crystal & space group & system & method & remark & result & experiment \\
\hline
CaHgO2 & R-3m & start: r²SCAN & GW (G0W0@r2SCAN) & - & calculated band gap 4.4 eV & - \\
ZnMnB4C16N16 & P-3m1 & - & r2SCAN+rVV10 & - & bulk modulus B 20 GPa & - \\
LiBiO3 & Pccn & - & r2SCAN & - & total magnetic moment per atom 0.0 μB per atom & - \\
HfTaRe2 & Fm-3m & - & r2SCAN & - & elongation of the equilibrium crystal shape 1; Wulff shape flatness 1; mean specific surface energy of the Wulff polyhedron 3.235 J/m2; E_f of a 5 nm nanoparticle -0.024 eV atom⁻¹; equilibrium morphology sphericity 0.97 & - \\
Cs2Mn2C12O12·2H2O & P21/c & - & r2SCAN & - & maximum magnetic moment on an individual atom 4.22 μ_B; spontaneous magnetization 0.00 T; energy of the lowest non-ferromagnetic order relative to the ferromagnetic state -4 meV per magnetic atom & - \\
Si2Se & Cmcm & - & HSE06+D3 & - & atomic volume 22 A^3/atom & - \\
SnTe & Cmcm & - & HSE06 & - & calculated band gap 0.2 eV & SnTe (NaCl type, Fm-3m): band gap = 0.18 eV (at L) \\
Sr4Ni & Cmcm & - & r2SCAN+rVV10 & - & maximum magnetic moment on an individual atom 0.35 μ_B; spontaneous magnetization 0.00 T; Fermi-level spin polarization magnitude 0.00 %; energy of the lowest non-ferromagnetic order relative to the ferromagnetic state -15 meV per magnetic atom & - \\
Hg3In2Te6 & C2 & - & r2SCAN+rVV10 & - & G 14 GPa; tensile modulus 36 GPa & - \\
Cs12CrIr3F28 & Immm & - & r2SCAN & - & calculated density 5.09 g/cm³; energy relative to competing phases 0 meV/atom; cohesive energy per atom 3.95 eV atom⁻¹ & - \\
Er4GeTe3 & Cmmm & - & r2SCAN+rVV10 & - & atomic volume 27 A^3/atom & - \\
Zr6C3O2 & C2/m & H(i) & r2SCAN & - & binding energy (BE) of one additional H atom 0.47 eV; relaxation volume Ω_rel of an interstitial hydrogen atom -0.5 Å³; change in total magnetic moment of the cell on adding one H atom 0.00 μ_B & - \\
Sb4Te3 & R-3m & - & r2SCAN+D4 & - & G 21 GPa; tensile modulus 51 GPa & - \\
WO3 & P4/nmm & - & HSE06 & - & calculated band gap 1.7 eV & WO3 (phase not stated): band gap = 2.8 eV (orthorhombic) \\
ErBi & Fm-3m & - & r2SCAN+rVV10 & 4f levels left out & calculated band gap 0.0 eV & - \\
Heusler CuAuZn2 & Fm-3m & - & PBEsol & - & formation energy -0.2 eV atom⁻¹ & - \\
ZrGe2 & Cmcm & (130) face & r2SCAN & - & surface energy 1.3 J/m2 & - \\
YCoC & P42/mmc & - & r2SCAN+rVV10 & - & bulk modulus B 139 GPa & - \\
C49 HfSi2 & Cmcm & - & r2SCAN+rVV10 & - & calculated density 8.08 g/cm³; energy relative to competing phases -2 meV/atom; cohesive energy per atom 6.03 eV atom⁻¹; total DOS at the Fermi energy 0.20 per eV per atom & density = 7.98 g/cm³ \\
YZrN2 & R-3m & neutral N vacancy & r2SCAN with the RPA's correction & - & formation energy of a neutral N vacancy including the random phase approximation correction 4.05 eV & - \\
HeBa3In2O6 & I4/mmm & - & HSE06 & - & calculated direct band gap 4.05 eV; calculated band gap with SOC 3.30 eV & - \\
Hf6Zr3N & Cmc21 & - & r2SCAN & - & calculated band gap 0.0 eV & - \\
NiGa3(NO2)4(NO3)16 & P1 & - & r2SCAN+rVV10 & - & G 9 GPa; tensile modulus 22 GPa & - \\
CuAlP2S6 & P21/c & - & r2SCAN+D4 & - & calculated band gap 2.6 eV & - \\
Ba3Cd2Sn3 & Cmcm & (010) surface & r2SCAN & - & adsorption energy of intact H2 (r²SCAN) -0.07 eV & - \\
Ho2TaPt9 & P4/mmm & - & r2SCAN & - & calculated density 19.02 g/cm³; energy relative to competing phases -9 meV/atom; total DOS at the Fermi energy 0.28 per eV per atom & - \\
LaAuS2 & Pnnm & - & r2SCAN & - & total magnetic moment per atom 0.0 μB per atom & - \\
Al2VO5 & C2/c & - & HSE06 & - & calculated band gap 3.2 eV & - \\
Ti2VPd & P4/mmm & - & r2SCAN & - & total magnetic moment per atom 0.0 μB per atom & - \\
YbY15Pt16P16 & Fmm2 & - & r2SCAN & the magnetic order is undecided & total magnetic moment per atom 0.0 μB per atom & - \\
TlGaSe2 & I4/mcm & - & HSE06 & - & calculated direct band gap 0.93 eV; calculated band gap with SOC 0.73 eV & TlGaSe2 (monoclinic, C2/c): band gap = 1.95 eV (indirect) \\
CaLa17Sc6O36 & P1 & - & r2SCAN & - & formation energy -3.6 eV atom⁻¹ & - \\